HSE06@PBE predicts that LaLuO3 in No. 156 ([11-20] axis strained by +1.5%, remaining dimensions unchanged) has a calculated E_gap of 5.98 eV. Experimentally, unstrained LaLuO3 (perovskite, Pnma) has an optical gap of 5.6 eV.
rev-vdW-DF2 gives L12 Ni3Si a mean atomic volume of 10.6 Å³/atom.